tetragonal Fe3Pt2Pd5 in P4/mmm by SevenNet-l3i5 (machine-learned potential) => wavenumber of the lowest-lying optical phonon at the Brillouin zone centre (negative if imaginary) -82.66 cm^-1
orthorhombic Mg2Au2Ga in Immm, biaxially strained by +3% in the (010) plane by r2SCAN => a-axis length 4.386 angstrom, lattice constant b 5.463 angstrom, unit cell dimension c 8.108 angstrom, density 8.756 g cm⁻³, mean nearest-neighbour (NN) spacing 2.716 angstrom, shortest Mg–neighbor distance in the first coordination shell 2.885 angstrom
triclinic Cu4P3S4 in P-1, biaxially strained by -0.8% in the (001) plane by r2SCAN => average volume per atom 18.1 Å³ per atom
trigonal HgAsSb in P3m1 by vdW-DF3-opt1 => average volume per atom 25.9 Å³ per atom
Ti4Ru5Al in P4/mmm by vdW-DF-cx => DOS within ~0.2 eV of EF 0.247 states/eV per atom
cubic PdPt3Ga8 in Pm-3m by SevenNet-l3i5 (machine-learned potential) => modulus of rigidity (Hill average) 3.27 GPa, Young's modulus E in the Hill approximation 9.71 GPa, C11 93.06 GPa, C12 91.02 GPa, C44 6.77 GPa, Poisson's ratio (Hill) 0.482
SbSe2 in C2/m by PBEsol+D3(BJ) => calculated direct gap Eg,dir 0.679 eV
Sn2GeC5 in Imm2 by r2SCAN => average volume per atom 13.8 Å³ per atom
monoclinic Nb5Ag3 in C2/m by PET-OMat-S (machine-learned potential) => K0 137 GPa
monoclinic Rb2GeCl4 in C2/m by HSE06 => calculated direct gap Eg,dir 3.943 eV
tetragonal Sc4Pd3Zn in P4/mmm by MACE-MPA-0 (machine-learned potential) => wavenumber of the lowest-lying optical phonon at the Brillouin zone centre (negative if imaginary) 60.36 cm^-1
trigonal ZrSn2Se6 in P-31c, keeping the ZrSn2S6 lattice by rev-vdW-DF2 => calculated band gap 0.00 eV